At the r2SCAN + Kubo-Greenwood on PBEsol geometries level, a random distribution of aluminum vacancies in AlIr (Pm-3m) (mean over directions with stationary atoms, defect-to-lattice-site ratio 6.1:100, or 12% of the aluminum positions) (remark: not checked against measurements; over 15% unsure, as the sampled cells differ; spin-orbit coupling, which is left out, would probably raise it) shows a residual resistivity of 19.6 μΩ cm and a residual resistivity per defect concentration of 3.2 μΩ cm per % of sites.
At the PBEsol + Kubo-Greenwood level, randomly placed interstitial N atoms in Ta (Im-3m) (12.0 per 100 lattice sites, atoms at rest, averaged over directions) (remark: not checked against measurements) shows a residual resistivity of 59.9 μΩ cm and a residual resistivity per defect concentration of 5.0 μΩ cm per % of sites.
At the PBEsol + Kubo-Greenwood level, antisite disorder in WSi2 (I4/mmm) (long-range order parameter 0.90, where 1 is ordered and 0 random, atoms at rest, averaged over directions) (remark: not checked against measurements; the true value may be far higher, owing to localization; the host has few or slow carriers, so it may be off severalfold; spin-orbit coupling, which is left out, would probably raise it) shows a residual resistivity of 362 μΩ cm.
At the r2SCAN + Kubo-Greenwood on PBEsol geometries level, antisite disorder in Al3Lu (Pm-3m) (long-range order parameter 0.00, where 1 is ordered and 0 random, atoms at rest, averaged over directions) (remark: not checked against measurements; the lattice partly rebuilt itself on relaxing; a cell changed shape, which a film might not allow) shows a residual resistivity of 107 μΩ cm.
At the PBEsol + Kubo-Greenwood level, randomly placed interstitial O atoms in RuSi (Pm-3m) (6.1 per 100 lattice sites, atoms at rest, averaged over directions) (remark: not checked against measurements) shows a residual resistivity of 154 μΩ cm and a residual resistivity per defect concentration of 25 μΩ cm per % of sites.
At the r2SCAN + Kubo-Greenwood on PBEsol geometries level, Ru2Si in amorphous form (simulated melt quench, clamped nuclei) (remark: this method missed its lab check on glasses; a learned potential made the glass) shows a residual resistivity of 181 μΩ cm.
According to LDA + Kubo-Greenwood on PBEsol geometries, oxygen atoms inserted at random interstitial positions in PtSi (Pnma) (3.0 defects per 100 lattice sites, static lattice, directionally averaged) (remark: not checked against measurements; the perfect host distorts too; part may come from the host's own distortion; many defects may have changed form on relaxing) has a residual resistivity of 112 μΩ cm and a residual resistivity per defect concentration of 37 μΩ cm per % of sites.
According to r2SCAN + Kubo-Greenwood on PBEsol geometries, randomly placed interstitial O atoms in Ru2Al3 (I4/mmm) (3.0 per 100 lattice sites, atoms at rest, averaged over directions) (remark: not checked against measurements; the extrapolation to zero broadening is over 20% unsure) has a residual resistivity of 45.6 μΩ cm and a residual resistivity per defect concentration of 15 μΩ cm per % of sites.
According to LDA + Kubo-Greenwood on PBEsol geometries, randomly placed interstitial O atoms in TiSi2 (Fddd) (2.9 per 100 lattice sites, atoms at rest, averaged over directions) (remark: not checked against measurements; the interstitials may not be on their most stable site; another site could change it twofold or more) has a residual resistivity of 57.3 μΩ cm and a residual resistivity per defect concentration of 20 μΩ cm per % of sites.
According to PBEsol + Kubo-Greenwood, anti-site disordering in AlLi (Fd-3m) (direction-averaged, atomic motion neglected, long-range order 0.00, ordered limit 1, random limit 0) (remark: not checked against measurements; a cell changed shape, which a film might not allow) has a residual resistivity of 80.7 μΩ cm.
According to r2SCAN + Kubo-Greenwood on PBEsol geometries, a random distribution of titanium vacancies in TiAl3 (I4/mmm) (tetragonal D022, Ti-site defect fraction 12%, equivalent to 3.1 in every 100 lattice sites, static atoms, orientationally averaged) (remark: not checked against measurements) has a residual resistivity of 106 μΩ cm and a residual resistivity per defect concentration of 34 μΩ cm per % of sites.
At the LDA + Kubo-Greenwood on PBEsol geometries level, carbon atoms inserted at random interstitial positions in Al2Cu (I4/mcm) (2.9 defects per 100 lattice sites, static lattice, directionally averaged) (remark: not checked against measurements) shows a residual resistivity of 24.8 μΩ cm and a residual resistivity per defect concentration of 8.7 μΩ cm per % of sites.
At the r2SCAN + Kubo-Greenwood on PBEsol geometries level, randomly placed interstitial O atoms in ZrSi2 (Cmcm) (2.9 per 100 lattice sites, atoms at rest, averaged over directions) (remark: not checked against measurements; over 15% unsure, as the sampled cells differ; the extrapolation to zero broadening is over 20% unsure) shows a residual resistivity of 68.3 μΩ cm and a residual resistivity per defect concentration of 23 μΩ cm per % of sites.
At the PBEsol + Kubo-Greenwood level, anti-site disordering in AlTi (P4/mmm) (direction-averaged, atomic motion neglected, long-range order 0.49, ordered limit 1, random limit 0) (remark: not checked against measurements) shows a residual resistivity of 151 μΩ cm.
According to PBEsol + Kubo-Greenwood, O randomly substituted for N in Ta2N (P-3m1) (mean over directions with stationary atoms, defect-to-lattice-site ratio 6.1:100, or 18% of the nitrogen positions) (remark: not checked against measurements; the extrapolation to zero broadening is over 20% unsure; a cell changed shape, which a film might not allow) has a residual resistivity of 13.4 μΩ cm and a residual resistivity per defect concentration of 2.2 μΩ cm per % of sites.
At the r2SCAN + Kubo-Greenwood on PBEsol geometries level, anti-site disordering in VSi2 (P6222) (direction-averaged, atomic motion neglected, long-range order 0.90, ordered limit 1, random limit 0) (remark: not checked against measurements; the host has few or slow carriers, so it may be off severalfold) shows a residual resistivity of 152 μΩ cm.
According to LDA + Kubo-Greenwood on PBEsol geometries, randomly placed interstitial O atoms in Ti (P63/mmc) (6.2 per 100 lattice sites, atoms at rest, averaged over directions) (remark: not checked against measurements; the extrapolation to zero broadening is over 20% unsure) has a residual resistivity of 63.1 μΩ cm and a residual resistivity per defect concentration of 10 μΩ cm per % of sites.
At the PBEsol + Kubo-Greenwood level, Cu randomly substituted for Al in AlRh (Pm-3m) (mean over directions with stationary atoms, defect-to-lattice-site ratio 6.1:100, or 12% of the aluminum positions) (remark: not checked against measurements; the extrapolation to zero broadening is over 20% unsure) shows a residual resistivity of 34.2 μΩ cm and a residual resistivity per defect concentration of 5.6 μΩ cm per % of sites.
At the PBEsol + Kubo-Greenwood level, Ir35Al65 in amorphous form (simulated melt quench, clamped nuclei) (remark: the same calculation in r2SCAN missed its lab check on glasses; a learned potential made the glass) shows a residual resistivity of 226 μΩ cm.
According to LDA + Kubo-Greenwood on PBEsol geometries, antisite disorder in NiAl (Pm-3m) (long-range order parameter 0.00, where 1 is ordered and 0 random, atoms at rest, averaged over directions) (remark: not checked against measurements; the lattice partly rebuilt itself on relaxing; a cell changed shape, which a film might not allow) has a residual resistivity of 86.5 μΩ cm.
According to LDA + Kubo-Greenwood on PBEsol geometries, S randomly substituted for Al in AlRu (Pm-3m) (mean over directions with stationary atoms, defect-to-lattice-site ratio 11.8:100, or 24% of the aluminum positions) (remark: not checked against measurements) has a residual resistivity of 50.2 μΩ cm and a residual resistivity per defect concentration of 4.3 μΩ cm per % of sites.
At the PBEsol + Kubo-Greenwood level, nitrogen atoms inserted at random interstitial positions in NiSi (Pnma) (3.1 defects per 100 lattice sites, static lattice, directionally averaged) (remark: not checked against measurements; over 15% unsure, as the sampled cells differ; a cell changed shape, which a film might not allow) shows a residual resistivity of 61.5 μΩ cm and a residual resistivity per defect concentration of 20 μΩ cm per % of sites.
According to PBEsol + Kubo-Greenwood, randomly placed interstitial C atoms in Al3Sc (Pm-3m) (2.9 per 100 lattice sites, atoms at rest, averaged over directions) (remark: not checked against measurements) has a residual resistivity of 30.7 μΩ cm and a residual resistivity per defect concentration of 11 μΩ cm per % of sites.
At the r2SCAN + Kubo-Greenwood on PBEsol geometries level, Al randomly substituted for Pd in Al3Pd2 (P-3m1) (mean over directions with stationary atoms, defect-to-lattice-site ratio 6.0:100, or 15% of the palladium positions) (remark: not checked against measurements) shows a residual resistivity of 48.4 μΩ cm and a residual resistivity per defect concentration of 8.1 μΩ cm per % of sites.
At the r2SCAN + Kubo-Greenwood on PBEsol geometries level, Si randomly substituted for Hf in HfN (Fm-3m) (mean over directions with stationary atoms, defect-to-lattice-site ratio 5.8:100, or 12% of the hafnium positions) (remark: not checked against measurements) shows a residual resistivity of 60.0 μΩ cm and a residual resistivity per defect concentration of 10 μΩ cm per % of sites.
According to r2SCAN + Kubo-Greenwood on PBEsol geometries, a random distribution of aluminum vacancies in YAl2 (Fd-3m) (mean over directions with stationary atoms, defect-to-lattice-site ratio 5.9:100, or 9% of the aluminum positions) (remark: not checked against measurements) has a residual resistivity of 108 μΩ cm and a residual resistivity per defect concentration of 18 μΩ cm per % of sites.
According to LDA + Kubo-Greenwood on PBEsol geometries, H randomly substituted for C in TaC (Fm-3m) (mean over directions with stationary atoms, defect-to-lattice-site ratio 5.8:100, or 12% of the carbon positions) (remark: not checked against measurements) has a residual resistivity of 67.6 μΩ cm and a residual resistivity per defect concentration of 12 μΩ cm per % of sites.
According to PBEsol + Kubo-Greenwood, randomly placed interstitial O atoms in Mo3Al (Pm-3n) (6.2 per 100 lattice sites, atoms at rest, averaged over directions) (remark: not checked against measurements) has a residual resistivity of 103 μΩ cm and a residual resistivity per defect concentration of 16 μΩ cm per % of sites.
At the r2SCAN + Kubo-Greenwood on PBEsol geometries level, a random distribution of silicon vacancies in Mo3Si (Pm-3n) (mean over directions with stationary atoms, defect-to-lattice-site ratio 6.2:100, or 25% of the silicon positions) (remark: not checked against measurements; the extrapolation to zero broadening is over 20% unsure) shows a residual resistivity of 45.4 μΩ cm and a residual resistivity per defect concentration of 7.3 μΩ cm per % of sites.
According to PBEsol + Kubo-Greenwood, O randomly substituted for N in TaN (Fm-3m) (mean over directions with stationary atoms, defect-to-lattice-site ratio 5.8:100, or 12% of the nitrogen positions) (remark: not checked against measurements; over 15% unsure, as the sampled cells differ; may be somewhat high, as the method gives the perfect crystal a resistivity too; the perfect host distorts too; part may come from the host's own distortion; many defects may have changed form on relaxing; a cell changed shape, which a film might not allow; not fully relaxed) has a residual resistivity of 84.6 μΩ cm and a residual resistivity per defect concentration of 15 μΩ cm per % of sites.
According to PBEsol + Kubo-Greenwood, P randomly substituted for Si in CoSi2 (Fm-3m) (mean over directions with stationary atoms, defect-to-lattice-site ratio 5.8:100, or 9% of the silicon positions) (remark: not checked against measurements; the extrapolation to zero broadening is over 20% unsure) has a residual resistivity of 4.3 μΩ cm and a residual resistivity per defect concentration of 0.74 μΩ cm per % of sites.
According to PBEsol + Kubo-Greenwood, randomly placed Al vacancies in PtAl (P213) (6.2 per 100 lattice sites, or 12% of the Al sites, atoms at rest, averaged over directions) (remark: not checked against measurements; may be somewhat high, as the method gives the perfect crystal a resistivity too; the host has few or slow carriers, so it may be off severalfold; spin-orbit coupling, which is left out, would probably lower it) has a residual resistivity of 76.8 μΩ cm and a residual resistivity per defect concentration of 12 μΩ cm per % of sites.